Computed values

| compound | case | theory | result |
|---|---|---|---|
| borazine adsorbed on bare Cu(111) | coverage 1.14 per nm², intact | rev-vdW-DF2 | shortest N(adsorbate)-Cu(surface) bond length 2.29 Å |
| imidazole adsorbed on bare Cu2O(111) | coverage 0.81 per nm², intact | r²SCAN+rVV10 | shortest N(adsorbate)-Cu(surface) bond length 1.86 Å; largest C-N bond length change upon adsorption 0.016 Å |